Computed values

ordered Zn0.5Cd0.5S0.5Se0.25Te0.25 (space group No. 39)
functional: PBEsol
strong-absorption onset (α = 10 μm⁻¹): 2.519 eV
R(589 nm): 25.41 %
real refractive index (589 nm): 3.010
extinction coefficient k at 589 nm: 0.250
real refractive index (193 nm): 1.873
extinction coefficient k at 193 nm: 1.911

Mg5HgS4Se2 (space group No. 156), ε_biax = -3% in the (11-20) plane
functional: PBEsol
strong-absorption onset (α = 10 μm⁻¹): 3.256 eV
R(589 nm): 17.90 %
real refractive index (589 nm): 2.456
extinction coefficient k at 589 nm: 0.147
real refractive index (193 nm): 2.226
extinction coefficient k at 193 nm: 1.769

orthorhombic copper zinc silicon selenide
functional: BEEF-vdW
strong-absorption onset (α = 10 μm⁻¹): 2.326 eV
R(589 nm): 29.62 %
real refractive index (589 nm): 3.357
extinction coefficient k at 589 nm: 0.311
real refractive index (193 nm): 2.058
extinction coefficient k at 193 nm: 2.065

ordered In0.25Al0.75Se (space group No. 186)
functional: HSE06+D3(BJ)
strong-absorption onset (α = 10 μm⁻¹): 3.299 eV
R(589 nm): 21.67 %
real refractive index (589 nm): 2.742
extinction coefficient k at 589 nm: 0.000
real refractive index (193 nm): 2.251
extinction coefficient k at 193 nm: 2.325